First-principles data

Within r²SCAN, Sm2Rh2Sn (P4/mbm) (remark: 4f moments left out) is found to have a magnetic moment per atom of 0.00 μB/atom.
Within r²SCAN, La3Zn11 (Immm) is found to have a magnetic moment per atom of 0.00 μB/atom.
Within r²SCAN, LiNi2B (R-3m) is found to have a magnetic moment per atom of 0.00 μB/atom.
Within r²SCAN+rVV10, Y2CuO4 (I4/mmm) is found to have a magnetic moment per atom of 0.00 μB/atom.